Computed values

Pt(001)/P4mm-PbTiO3(001)/Pt(001) junction in short circuit, 25 cation planes thick, ending in PbO, fcc Pt strained to fit the film, abrupt single-domain model, planes counted from the interface that the polarization points away from
functional: r2SCAN+rVV10
remark: not checked against measurements
density of states at the Fermi level in cation plane 7: 8e-06 per eV per cation
density of states at the Fermi level in cation plane 8: 2.2e-06 per eV per cation
density of states at the Fermi level in cation plane 9: 5.8e-07 per eV per cation
density of states at the Fermi level in cation plane 10: 1.3e-07 per eV per cation
density of states at the Fermi level in cation plane 11: 5.1e-08 per eV per cation
density of states at the Fermi level in cation plane 12: 1.1e-08 per eV per cation

short-circuited metal-insulator-metal stack (metal: Pt(001), insulator: wurtzite Al0.67Sc0.33N(0001)), abrupt-interface single-domain slab with 8 cation planes, minority cations forming ordered zigzag chains, film lattice imposed in plane on fcc Pt, polarization directed toward higher plane numbers
functional: r2SCAN+rVV10
remark: not checked against measurements; the electrode is strained by up to 5.8%
density of states at the Fermi level in cation plane 7: 0.011 per eV per cation
density of states at the Fermi level in cation plane 8: 0.024 per eV per cation

shorted ferroelectric capacitor with P4mm BaTiO3(001) meeting the terminal Ir plane of IrAl(001) at both interfaces, thickness 17 cation planes, terminated by BaO, IrAl in the CsCl structure strained to match the ferroelectric, abrupt junctions, single-domain state, plane 1 at the interface that P points away from
functional: r2SCAN+rVV10
remark: not checked against measurements; the electrode is strained by up to 6.2%
density of states at the Fermi level in cation plane 7: 7.6e-05 per eV per cation
density of states at the Fermi level in cation plane 8: 0.00060 per eV per cation
density of states at the Fermi level in cation plane 9: 3.8e-06 per eV per cation
density of states at the Fermi level in cation plane 10: 1.9e-05 per eV per cation
density of states at the Fermi level in cation plane 11: 2.1e-07 per eV per cation
density of states at the Fermi level in cation plane 12: 5.1e-05 per eV per cation

shorted FeCAP made of (001)-oriented Pca21 Hf0.5Zr0.5O2 and W(110) electrodes, 8 cation planes thick, ordered alloy, bcc W strained to fit the film, abrupt single-domain model, polarization counted from cubic fluorite, with W in place of all the outermost cations and 1 O added for each outermost cation at its top interface, polarized away from the top interface, planes counted from the interface that the polarization points away from
functional: r2SCAN+rVV10
remark: not checked against measurements; the film became distorted at an interface
density of states at the Fermi level in cation plane 7: 0.0085 per eV per cation
density of states at the Fermi level in cation plane 8: 0.21 per eV per cation

a shorted capacitor of polar (Pca21) Hf0.5Zr0.5O2 (001) between Ta-ended TaC(111) electrodes, 8 cation planes thick, ordered alloy, rock-salt TaC strained to fit the film, abrupt single-domain model, polarization counted from cubic fluorite, planes counted from the interface that the polarization points away from
functional: r2SCAN+rVV10
remark: not checked against measurements
density of states at the Fermi level in cation plane 7: 0.0085 per eV per cation
density of states at the Fermi level in cation plane 8: 0.19 per eV per cation

Pt(001)/P4mm-BaTiO3(001)/Pt(001) junction in short circuit, 9 cation planes thick, ending in BaO, fcc Pt strained to fit the film, abrupt single-domain model, planes counted from the interface that the polarization points away from
functional: r2SCAN+rVV10
remark: not checked against measurements
density of states at the Fermi level in cation plane 7: 0.00013 per eV per cation
density of states at the Fermi level in cation plane 8: 0.0066 per eV per cation
density of states at the Fermi level in cation plane 9: 0.019 per eV per cation

short-circuited TiC(111)/GaN(0001)/TiC(111) capacitor with a wurtzite film and Ti-terminated electrodes, 8-cation-layer film, NaCl-type TiC coherently strained to it, single domain, atomically abrupt interfaces, polarization pointing from layer 1 to the last layer
functional: r2SCAN+rVV10
remark: not checked against measurements
density of states at the Fermi level in cation plane 7: 0.0029 per eV per cation
density of states at the Fermi level in cation plane 8: 0.0048 per eV per cation

a shorted capacitor of wurtzite AlN (0001) between Rh(111) electrodes, 8 cation planes thick, fcc Rh strained to fit the film, abrupt single-domain model, planes counted from the interface that the polarization points away from
functional: r2SCAN+rVV10
remark: not checked against measurements
density of states at the Fermi level in cation plane 7: 0.0065 per eV per cation
density of states at the Fermi level in cation plane 8: 0.017 per eV per cation